First-principles data

* clean Co(0001), dicarbonyl(cyclopentadienyl)cobalt adsorbed on a full inhibitor layer of (dimethylamino)trimethylsilane (bound by SiMe3(NMe2) → SiC5H14N* + ½ H2; 2.0 per nm²), less one molecule per cell,, in-plane cell area 1.47 nm²: r2SCAN+rVV10 shortest distance from the molecule's C to the surface's Co 1.98 Å, height of the precursor's Co above the undisturbed layer's top heavy atom -3.0 Å, net Bader charge of the adsorbed molecule -1.30 e